Simulation summary

With RPBE at r²SCAN's lattice, we obtain for the complex formed by a substitutional Ti impurity at the Si site and a Si antisite on the N site in β-trisilicon tetranitride (Cs geometry, charge q = +3) an average distance between the defect Si atom and 3 neighboring N atoms of 1.716 Å.